According to HISS, ZnO (zinc(II) oxide) ([1-100] axis strained uniaxially by -0.5%) has a computed smallest direct gap of 3.468 eV, an energy relative to the unstrained cell of 0.132 meV/atom and a uniaxial stress, positive in tension of -0.712 GPa. Experiment gives unstrained ZnO (P63mc) a band gap of 3.2 eV (300 K).